DFT results

When an In atom (bonded to 5 O at 2.03 to 2.15 Å) in low-density a-InGaZnO4 model with ρ = 5.53 g·cm⁻³ (defect-free, quenched sample 5) is calculated with LAK on r²SCAN geometries (remark: such values missed their lab check, which had only other elements; a learned potential made the glass), the ¹¹⁵In quadrupolar coupling constant C_Q is 319 MHz.